r2SCAN+rVV10 run on clean (110) surface of molybdenum, band of the antisymmetric C-H stretch of CH3 bonded to N (2 modes per cell) at the reacting site after the step NMe2* → NMe* + CH3* (earlier: NMe2 is adsorbed alone), cell covering 1.1 square nanometres (remark: not checked against measurements; the product may have lower forms) finished: out-of-plane IR intensity per cell = 0.0 km/mol